First-principles data

Compound; Case; Theory; Remark; Result
4H-CSi; V_{C}-O_{C} complex, lowest-energy state along the hop path; HSE; "a rival form or path lies close; not checked against measurements"; Ω_rel at q = 0 -1.7 Å³
Ge; F_{i}-P_{Ge} complex, minimum-energy configuration at every charge state; HSE; -; "Ω_rel at q = 0 2.9 Å³; formation energy sensitivity to equibiaxial tensile strain in the (001) plane for the defect with charge 0, ∂E_form/∂ε -17 meV/%; minimum ∂E_form/∂ε over orientations, uniaxial tension along [110] with lateral relaxation, charge state 0 -11 meV/%; dE_f/dε for uniaxial stress ∥ [110] (ε > 0 in tension, q = 0, max. over orientations) -5 meV/%"